{"compound": "ScLuGeSiO₇", "space_group": "P1, No. 1", "method": "DFT (r2SCAN)", "crystallographic density Dx [g/cc]": 5.217, "mean distance to the closest neighbouring atom [angstrom]": 1.762, "a-axis length [angstrom]": 4.809, "b-axis lattice constant [angstrom]": 5.477, "c lattice constant [angstrom]": 5.534, "mean nearest-neighbour (NN) distance of scandium for a coordination number of 6 [angstrom]": 2.128}
{"compound": "NbTa₃N₄", "space_group": "C2, No. 5", "method": "DFT (PBE)", "crystallographic density Dx [g/cc]": 13.13, "mean distance to the closest neighbouring atom [angstrom]": 2.222, "a-axis length [angstrom]": 4.121, "b-axis lattice constant [angstrom]": 10.30, "c lattice constant [angstrom]": 4.121, "conventional-cell β [°]": 90.03}